crystal  symmetry  system  method  E_vac − E_VBM [eV]
MgCd2S2Te  P3m1  (11-20) surface plane, 6.4 Å slab  r²SCAN  5.8
Al2SbBi  I-42d  (1 1 0) surface plane, 13.3 Å slab  r2SCAN+rVV10  4.8
Mg2Cd2S3Se  Cm  (0 1 0) surface plane, 8.2 Å slab  PBEsol+D3(BJ)  6.1
ordered InSe0.5S0.5  P63mc  nanosheet, 4 monolayers  PBEsol+D3(BJ)  5.6
wurtzite-stannite Ag2ZnGeS4  -  (1 1 0) surface plane, 10.2 Å slab  GGA-PBEsol  5.6
SnZrS3  Pnma  (0 1 0) surface plane, 5.5 Å slab  LDA  5.9
YAgSSe  P21  (0 0 1) surface plane, 13.0 Å slab  HSE06  6.6
Ga2Si2O7  C2/m  (1 1 0) surface plane, 4.8 Å slab  HISS  9.7
Cd2ZnS3  Pmn21  (1 0 0) surface plane, 8.0 Å slab  GAM  6.1
Ca3InN3  Cmcm  (001) surface, 7.5 Å film  HISS  4.3
Cd2Zn2Se3Te  R3m  (11-20) surface plane, 6.3 Å slab  HISS+SOC  6.2
HgPH3  P21/m  nanosheet, 1-layer  r2SCAN+rVV10  5.7
Ag2SiSe3  Cmc21  (1 0 0) surface plane, 12.0 Å slab  LDA  5.6
Na3GaI4  I4/mmm  (100) surface, 12.8 Å film  GGA-PBEsol  4.8
CaZnAs  C2/m  (0 0 1) surface plane, 12.7 Å slab  HSE06  3.3
TlHF2  -  thin (100)-oriented layer, with a thickness of about 9 Å, orientation given in the ordered crystal's own axes  MVS  6.6